Simulation summary

SnSi₂ (tin silicide) [P3m1, #156] by WC (remark: doubtful: the gap is so narrow that the bands may be crossed or inverted) -> calculated band gap 0.07 eV
HfPt₂Se₅Te [Cm, #8] by GW (G₀W₀@r2SCAN) -> calculated band gap 1.23 eV
K2AcYSe4 [P2/m] by HSE06 -> calculated band gap 3.01 eV
SbGaF₆ [R-3, #148] by revTPSS -> calculated band gap 4.03 eV
Ca-Zr-Cu compound CaZrCu₂ [P4/mmm, #123], keeping the CaZrIr₂ lattice by LDA (VWN) -> calculated band gap 0.00 eV
Fe-Ni compound FeNi₅ [Cmmm, #65], keeping the PdNi₅ lattice by PBEsol -> calculated band gap 0.00 eV
wurtzite BeO [P63mc], -1% uniaxial strain along [1-100] by evGW0@r2SCAN -> calculated band gap 11.25 eV; vs observed: unstrained BeO (P63mc): band gap 10.6 eV
ordered HfAuIn₀.₂₅Ga₀.₇₅ [P-43m, #215], under 3 GPa pressure by DD-r2SCANH -> calculated band gap 0.85 eV
Ta-Pt-Al compound TaPtAl [F-43m, #216], -3.6% uniaxial strain parallel to [110] by SCAN -> calculated band gap 0.26 eV
YScGe₂O₇ [C2, #5], -1.6% biaxial strain parallel to (001) by DD-RSH-CAM -> calculated band gap 7.97 eV
PtNiSe4 [C2/m] by HSE06+D3(BJ) -> calculated band gap 0.00 eV
BaSrO8 [C2] by LDA -> calculated band gap 0.00 eV